Computed values

Q: What does PBE0-D3(BJ)//ωB97X-D3(BJ) give for the gas-phase dissociative ionization e⁻ + IrCp(CO)(CNMe) → IrCp(CO) + CNMe⁺ + 2 e⁻ (CNMe: methyl isocyanide) (remark: not checked against measurements; a ground state's spin is unsure)?
A: The reaction threshold energy from thermochemistry at 0 K is 14.30 eV.

Q: What does PBEsol on HSE06 geometries give for B in an interstitial position in baddeleyite-type hafnium oxide (charge +2, spin 1/2, about C1 symmetry, nucleus: Hf with 7 O at 2.05 to 2.27 Å, 2.91 Å from the atom with the most spin) (remark: this charge is never the stable one)?
A: The site spin magnetisation (Voronoi-cell integration) is 0.102 electrons.

Task: estimate the RPBE//rev-vdW-DF2 result for Al/Co-terminated CoAl(110) with adsorbed CoCl2 (remark: the same calculation in rev-vdW-DF2 missed its lab check on binding energies).
Answer: Gibbs free energy change on adsorption (harmonic) at 200 °C and 10 Pa -0.43 eV, Gibbs free energy change on adsorption (harmonic) at 300 °C and 10 Pa -0.16 eV and Gibbs free energy change on adsorption (harmonic) at 400 °C and 10 Pa 0.10 eV

Task: estimate the transition-state theory on ωB97M-V//r2SCAN+rVV10 result for the reaction O-[C6H15Si]* + Ru(EtCp)2 → O-Ru(EtCp)* + [C6H15Si]EtCp (Ru(EtCp)2 = bis(ethylcyclopentadienyl)ruthenium) at a full inhibitor layer of butyl(dimethylamino)dimethylsilane (bound by SiMe2(nBu)(NMe2) + H* → SiC6H15* + C2H7N; 0.7 per nm²) on SiOCH model surface of methylated a-SiO2 (2.8 Si-CH3/nm², 1.4 OH/nm²) (lateral cell area 1.45 nm², under 10 Pa of gas) (remark: not checked against measurements; a higher saddle may lie on the way; from a constrained structure, not a true saddle; one patch of a glass that a learned potential made; the slab may have a lower form; with estimated vibrations).
Answer: log10 of the surface reaction rate constant relative to the adsorbed state, k in s⁻¹, T = 250 °C -23.8

Q: What does rev-vdW-DF2//r2SCAN+rVV10 give for the reaction Sc* + 3 F* + NH3(g) → Sc vacancy + ScF3(NH3)(g) at a top Sc atom (originally bonded to 5 F) on 5-coordinated surface site of ScF3 (100) (A = 1.62 nm² per surface cell) (remark: not checked against measurements; the vacancy's form may be peculiar to r2SCAN+rVV10)?
A: The overall reaction energy, normalized per atom removed is 3.62 eV.

Q: What does B2GP-PLYP-D3(BJ)//ωB97X-D3(BJ) give for the dissociative attachment process e + NbCl4(NCO) → Cl + NbCl3(NCO)⁻ in the gas phase (remark: not checked against measurements)?
A: The reaction threshold energy from thermochemistry at 0 K is 0.61 eV.

Q: What does ωB97X-D3(BJ) give for gaseous GaMe(OMe)2 (name: dimethoxo(methyl)gallium)?
A: The Hirshfeld charge on Ga is 0.62 e, the Hirshfeld charge on the CH₃ ligand is -0.10 e and the Hirshfeld partial charge of each methoxide ligand is -0.26 e.

Q: What does PBEsol on r2SCAN+rVV10 geometries give for a free-standing ZrO2 slab (parent phase: polar orthorhombic Pca21, orientation: (011), cation layers: 8) (1 by 2 cell, polar axis c, positive face takes up 1 OH⁻ and negative face an equal number of H⁺ per 76 Å² cell) (remark: not checked against measurements; includes the effect of the field from its faces' net charge)?
A: The slab energy in excess of the bulk crystal and free H2O at 0 K, divided by the total area of both surfaces is 1.257 J m⁻² and the excess energy over the bulk monoclinic (P21/c) polymorph and free H2O molecules at 0 K is 423.3 meV per cation.

Task: estimate the r2SCAN + T-matrix and Boltzmann transport result for Zn in an interstitial position in α-alumina (R-3c) (q = +2, w/o free-carrier scattering, directional avg.) (remark: this method missed its lab check on dopants that give free carriers; the defect's scattering is probably a little low).
Answer: 300 K lattice thermal conductivity at a defect density of 1E17 cm-3 39.5 W/(m·K), phonon thermal conductivity at 300 K and a defect density of 1 × 10¹⁸ cm⁻³ 39.3 W/(m·K), κ_L at 300 K with 1 × 10¹⁹ defects/cm³ 37.8 W/(m·K), 300 K lattice thermal conductivity at a defect density of 1E20 cm-3 29.2 W/(m·K) and k_L (300 K, defect conc. 1e21 cm⁻³) 14.7 W/(m·K)

Task: estimate the ωB97M-V//ωB97X-D3(BJ) result for I atom loss from gas-phase MoO2I⁻ to give MoO2⁻ (remark: not checked against measurements).
Answer: reaction energy for dissociation at 0 K 3.78 eV

Q: What does HSE06-D3//r2SCAN+rVV10 give for TaCl5 on H-terminated Si(111), all top-layer Si dangling bonds capped by H (adsorbed as the whole molecule, 0.87 per square nanometre) (remark: not checked against measurements)?
A: The E_ad (negative values indicate attraction to the surface) is -0.66 eV.

Q: What does r2SCAN ΔSCF on HSE06 geometries give for an O atom (bonded to 1 H at 0.97 Å, 1 Zn at 1.98 Å and 1 Hf at 2.24 Å; bonded to the added H; 1.2 Å into the amorphous InGaZn4O7 from the interface) at an O vacancy with added NH (charge +4; 0.4 Å into the amorphous InGaZn4O7 from the interface) in a stack of all-amorphous HfO2-on-InGaZn4O7 stack (remark: atoms' shifts narrowly missed their lab check; one small model of the interface; includes a wider rearrangement of the stack; atoms move off their sites; the passivant doesn't stay bonded at the defect)?
A: The defect-induced shift in the O 1s binding energy of the same atom is 2.29 eV.

Task: estimate the r2SCAN result for silicon segregated at the Mo(110)∥N-terminated wz-AlN(000-1) coincidence interface (1 solute per 0.84 nm², 6:5 surface unit cell match, twist angle 19.5°, AlN strain 1.4% and -0.6%) (remark: not checked against measurements; an idealized interface, with no sites tried inside the AlN).
Answer: segregation energy at the most stable site, relative to a substitutional site in bulk Mo (negative = favorable segregation) -0.48 eV

Q: What does DD-RSH-CAM give for a Li atom occupying a Ga lattice site in ZnInGaO4 (indium gallium zinc oxide) (R3m)?
A: The lowest value of q among the stable charge states is -2 e.

Task: estimate the HSE06 on r2SCAN geometries result for an O atom (bonded to 4 In; 2.59 Å from the defect) at interstitial H (charge -1; as H on metal; nearest metals In at 1.9 Å, In at 2.0 Å, In at 2.9 Å, In at 3.0 Å and In at 3.2 Å) in In2O3 (amorphous) (remark: such values missed their lab check; a learned potential made the glass; usually not the lowest form at this charge).
Answer: nuclear quadrupole coupling constant C_Q of ¹⁷O 3.58 MHz

Q: What does PBEsol give for randomly distributed H interstitials in NiAl (nickel monoaluminide) (Pm-3m) (concentration of 6.1 per 100 host sites)?
A: The minimum H–H nearest-neighbor distance is 2.34 Å, the closest H···Al contact is 1.90 Å, the closest H···Ni contact is 1.52 Å, the minimum Al–Al nearest-neighbor distance is 2.77 Å, the closest Al···Ni contact is 2.39 Å and the minimum Ni–Ni nearest-neighbor distance is 2.56 Å.

Q: What does ωB97M-V//ωB97X-D3(BJ) give for the unimolecular decomposition BCl2Br⁻ → Br⁻ + BCl2 in vacuum (remark: not checked against measurements)?
A: The reaction energy for dissociation at 0 K is 1.60 eV.

Q: What does r2SCAN give for an O atom (bonded to 2 In and 2 Zn; 3.30 Å from the defect) at an O vacancy holding one H (charge +1; as H on metal; the missing O was bonded to 1 In and 3 Zn; nearest metals Zn at 1.9 Å, Zn at 2.0 Å, Zn at 2.1 Å, Zn at 2.7 Å and In at 3.0 Å) in amorphous In-Zn oxide (In:Zn = 1:1) (remark: not checked against measurements; a learned potential made the glass; includes a lasting rearrangement of the glass; without the cell's charged background, about 0.2 eV higher per unit of positive charge; with the core hole its sign may differ)?
A: The O 1s binding energy shift in the initial-state approximation, relative to the O mean in the pristine film is 0.06 eV and the O 1s binding energy shift in the initial-state approximation, relative to the same atom without the defect is -0.11 eV.

Task: estimate the r2SCAN-D4//ωB97X-D3(BJ) result for the reactant-side complex (gas-phase ligand exchange, Nb(CH3)3Cl2 + AlCl3 → Nb(CH3)2Cl3 + Al(CH3)Cl2) (spin-zero state) (remark: not checked against measurements).
Answer: 298 K enthalpy referenced to the isolated reactants -64.1 kJ mol⁻¹

Q: What does r2SCAN on r2SCAN+rVV10 geometries give for a free-standing Hf0.5Zr0.5O2 slab (parent phase: polar orthorhombic Pca21, orientation: (101), cation layers: 8) (polar axis c, Hf and Zr in alternate planes, at +3% biaxial strain, with 1 × (OH⁻ added on the positive face and H⁺ added on the negative face) per 39 Å² cell) (remark: not checked against measurements; sensitive to the arrangement of H)?
A: The E_vac(P+ face) − E_vac(P− face) is 1.66 eV.

Q: What does dielectric-dependent range-separated hybrid r2SCAN give for an adsorbed tungsten atom on freestanding single-layer WSe2 (2H phase) under a biaxial tensile strain of 2% (remark: the same atoms are lower as another defect; such values missed their lab check)?
A: The (0/+) CTL above the VBM is 0.68 eV, the (0/+) CTL below the CBM is 1.61 eV, the ε(+1/0) vs. vacuum is -5.17 eV, the (-/0) CTL above the VBM is 1.74 eV, the (-/0) CTL below the CBM is 0.54 eV and the ε(0/-1) vs. vacuum is -4.10 eV.

Task: estimate the r2SCAN result for wurtzite GaN with 16.7% Mg and 16.7% Ti on the cation sublattice ((0001) film, 0% biaxial strain, one Ga32Mg8Ti8N48 SQS) (remark: not checked against measurements).
Answer: longitudinal wave velocity along the c axis at constant electric displacement 7.65 km s⁻¹

Task: estimate the rev-vdW-DF2 result for NbH3 adspecies on the Si termination of NbSi2(10-12) (remark: the surface itself rearranges).
Answer: shortest Nb-Si distance (adsorbate Nb, surface Si) 2.53 Å, d_min(Nb_ads-Nb_surf) 2.69 Å, shortest H-Nb distance (adsorbate H, surface Nb) 1.93 Å and longest intra-adsorbate Nb-H bond length 2.08 Å

Q: What does r2SCAN ΔSCF on r2SCAN+rVV10 geometries give for a Pt atom (in C9H15Pt; bonded to 8 C) of the adsorbed product of the step Pt(MeCp)Me3 → C9H15Pt* + H* (Pt(MeCp)Me3 dissociates at a C-H bond of the ring's methyl) on uncovered (0001) face of ruthenium (coverage 0.99 × 10¹⁴ cm⁻²) (remark: its lab check passed, but had no case like this; its calibration, in a metal, may not carry over; the product may have lower forms; a charge-transfer final state, so the main line may lie higher; less sure for a transition metal in a compound)?
A: The Pt 4f7/2 XPS peak position on a Fermi-referenced binding-energy scale calibrated with one measured line is 73.61 eV.